Simulation summary

formula & symmetry & system & method & remark & result \\
\hline
α-ThSi2-type CaSi$_2$ & - & point defect Cd$_{\mathrm{Ca}}$, substitution level 1/18 & MS-PBEl & - & density of states within about 0.4 eV of the Fermi level 0.285 states/eV per atom \\
TaMn$_4$Al$_3$ (110) & P4/mmm & 10.6 Å slab & PBEsol & - & work function 4.75 eV \\
InS & Pnnm & point defect Ge$_{\mathrm{S}}$, substitution level 1/16 & r2SCAN+rVV10 & - & substitution energy 3.24 eV \\
Ga4Al4N7P & Pm & - & HSE06 & doubtful & computed widest gap near the Fermi level 0.731 eV \\
RhCo & I41/amd & (100) surface, 3.6 Å film & r2SCAN & - & work function 4.58 eV \\
Nb$_8$Ir (001) & Fmmm & 13.7 Å slab & r2SCAN & - & surface energy 2.54 J/m² \\
PbSn$_2$Te$_3$ (010) & Immm & 12.7 Å slab & HISS+SOC & - & computed band gap 0.59 eV \\
MgNiSi & Pnma & (010) surface, 4.0 Å film & HSE12s & doubtful: it includes the strain energy of another functional's geometry & surface energy 1.35 J/m² \\
Ti$_4$AlC$_2$S & P-6m2 & - & r2SCAN & - & density of states within about 0.2 eV of the Fermi level 0.269 states/eV per atom \\
Ba2LaRh & P4/nmm & (100) surface, 12.3 Å film & PBEsol & - & surface energy 0.63 J/m² \\
ordered Cd$_{0.5}$Hg$_{0.5}$S$_{0.25}$Se$_{0.75}$ & Amm2 & - & r2SCAN & - & bulk modulus 53 GPa \\
Mg$_2$MnGaN$_4$ (110) & Pmn2$_1$ & 8.5 Å slab & PBEsol & - & electron affinity 3.21 eV \\